First-principles data

## monoclinic V2PdS2Se4 (C2/m)
HSE06 results
remark: doubtful: it includes the strain energy of another functional's geometry
E_f: -0.67 eV/atom

## tetragonal Ba2VS4 (barium vanadium sulfide) (I4/mmm)
HSE06 results
remark: doubtful: the run may have ended in a false, metastable or unconverged electronic or spin state
mean density of states in a window of roughly ±0.2 eV centred on E_F: 0.184 states/eV per atom
degree of spin polarisation around E_F: 99.45 %
largest local magnetic moment (spin contribution): 1.410 Bohr magnetons

## orthorhombic NbHf3CN2(100) (Imm2), film thickness 11.1 Å
MACE-MPA-0 (machine-learned potential) results
γ_surf: 1.65 J/m^2

## hexagonal intermetallic Au2Cu3In (P-62m)
PBEsol results
remark: without LO-TO splitting
highest optical phonon frequency at Γ: 210 cm^-1

## tetragonal intermetallic ScVFe2 (P4/mmm)
vdW-DF3-opt2 results
V/N: 12.9 Å^3/atom

## monoclinic cobalt(III) chloride (C2/m), sheet, 1 monolayer
HISS results
valence band maximum below the vacuum level: 8.89 eV

## tetragonal AgRb5O2Te (P4/mmm), substitutional Cd on the Ag site, 1 out of 4
DD-PBE0 results
theoretical max. energy gap near E_F: 1.994 eV
total spin magnetic moment of the cell: 1 Bohr magnetons
largest local magnetic moment (spin contribution): 0.065 Bohr magnetons

## Ba3CaS4 (Cmmm)
GAM results
remark: doubtful
conduction-band effective mass: 0.50 m_e

## tetragonal BaFeCoP2 (barium iron cobalt phosphide) (I-4m2), neutral Ba vacancy, 25-atom simulation cell, with respect to the elemental phases
PBEsol results
formation enthalpy: 2.63 eV

## orthorhombic Ca2Ni4AlSi3 (calcium nickel aluminum silicide) (C222), substitutional Ge on the Si site (4-fold site), 1 out of 9
HISS results
remark: doubtful: it relaxed to a cell whose proportions differ from the given one's by over 8%
mean density of states in a window of roughly ±0.4 eV centred on E_F: 0.389 states/eV per atom

## MgSc2CSn (P2/m)
r2SCAN results
mean density of states in a window of roughly ±0.4 eV centred on E_F: 0.152 states/eV per atom

## Pb4Cd2Se3Te3 (Cm), neutral Te vacancy (site 3 of 3), 36-atom cell, from the pure elements
HSE06 results
remark: doubtful: it includes the strain energy of another functional's geometry
formation enthalpy: 2.06 eV